Simulation summary

Crystal & System & Method & Remark & Result \\
\hline
bare cubic TaN(100), distorted & Cl atom (bonded to Ta of the surface; Cl-surface Ta 2.35 Å) of reacted Cl2 (split into 2 × Cl (on Ta)), coverage 0.65 per nm² & r2SCAN ΔSCF on r2SCAN+rVV10 geometries & not checked against measurements; the thin slab distorts; the surface is metastable, as it has a lower form; the slab is probably too thin, so it may be 0.4 eV off; other products may be lower & core-level Cl 2p3/2 binding-energy shift (relative to Cl bonded to Cl in gaseous Cl2, after adding the adsorbate-free surface's work function) -5.55 eV; initial-state part of the Cl 2p3/2 shift (relative to Cl bonded to Cl in gaseous Cl2, after adding the adsorbate-free surface's work function) -2.64 eV; final-state (screening) part of the Cl 2p3/2 shift (relative to Cl bonded to Cl in gaseous Cl2, after adding the adsorbate-free surface's work function) -2.91 eV \\
surface reaction Al(N(CH3)2)Br(ads) → AlBr(ads) + N(CH3)2(ads) on Al-terminated γ-TiAl(110) & - & RPBE//rev-vdW-DF2 & this method puts whole depositions too far uphill & reaction energy (each species adsorbed separately) 0.41 eV \\
polar orthorhombic ZrO2 (space group 29) with cation-site Er at 6.25% and compensating O vacancies on 1.56% of the O sublattice & coherently strained (111) film, 0% biaxial, disorder represented by one Zr30Er2O63 quasirandom cell, single ferroelectric domain, 1-axis long, 3-axis parallel to the fluorite-referenced polarization & DFT (r2SCAN) & not checked against measurements & elastic constant C11 340 GPa; elastic constant C22 375 GPa; elastic constant C33 375 GPa; elastic constant C23 126 GPa; elastic constant C13 105 GPa; elastic constant C12 136 GPa \\
monoclinic HfO2(-111) slab with a hydroxylated surface, OH densities 2.3 per nm² (terminal) and 2.3 per nm² (bridging) & etch step *Hf + *OH + HF(g) → *Hf-F + H2O(g) (HF turning OH into H2O), 1.31 nm² surface cell & HSE06-D3(BJ)//r2SCAN+rVV10 & not checked against measurements; a better way to the gas may need less & desorption energy of the gaseous product 1.10 eV \\